formula & symmetry & system & functional & theoretical gap between filled and empty levels [eV] \\
\hline
InGaNAs & Pmc2$_1$ & O atom occupying a N lattice site ($\mathrm{O_{N}}$), site fraction 1/8 & r2SCAN+D4 & 0.000 \\
alpha-PbO2-type SnO$_2$ & - & Au atom occupying a Sn lattice site ($\mathrm{Au_{Sn}}$), site fraction 1/8 & vdW-DF-cx & 0.000 \\
HgSe & P4$_2$/mnm & In atom occupying a Hg lattice site ($\mathrm{In_{Hg}}$), site fraction 1/16 & PBEsol+D3(BJ) & 0.000 \\
LaNiO$_6$At & P312 & - & SCAN0 & 2.201 \\
LiSbS & P2$_1$/m & Se atom occupying a S lattice site ($\mathrm{Se_{S}}$), site fraction 1/8 & HISS & 0.051 \\
BaGe2As2 & P42mc & Se substituting for As, 1 in 16 & DFT (PBEsol) & 0.000 \\
ordered Cd$_{0.75}$Hg$_{0.25}$S$_{0.75}$Te$_{0.25}$ & Pmm2 & Bi atom occupying a S lattice site ($\mathrm{Bi_{S}}$) (site 2 of 3), site fraction 1/12 & hybrid DFT (HSE06) & 0.000 \\
SnGe$_2$Se$_2$Te & P3m1 & Bi atom occupying a Ge lattice site ($\mathrm{Bi_{Ge}}$) (site 3 of 4), 25% Bi doping & hybrid DFT (HSE06) & 0.000 \\